Calculations on I_Te (site 2 of 2) in La₆GeTe₃S₂ [#12] (1/9 substitution) with PET-OMAD-S (machine-learned potential) yield a substitution energy of 0.39 eV.